Calculated properties

With DD-RSH-CAM, we obtain for W_i in alpha-aluminium fluoride in R-3c (remark: a lower state may be missing; spin-orbit coupling matters here, and is left out; less sure for a partly filled d or f shell; a charge may not be stable; the host's gap may be too wide; this method missed its lab check) a double donor level (+1/+2) above Ev of 10.04 eV, a double donor level (+1/+2) below Ec of 5.48 eV, a triple acceptor level (-3/-2) above Ev of 14.33 eV, a triple acceptor level (-3/-2) below Ec of 1.19 eV, a transition level (-4/-3) above Ev of 14.55 eV and a transition level (-4/-3) below Ec of 0.96 eV.
With ωB97X-D3(BJ), we obtain for gaseous GaH3(SMe2)⁺ (doublet, in loosely held pieces, cation of: (dimethyl sulfide)trihydridogallium) (remark: DFT may falsely share the charge between the ion's pieces) a distance between the closest pair of gallium and hydrogen atoms of 1.550 Å and an internuclear separation R(Ga–S) of 3.524 Å.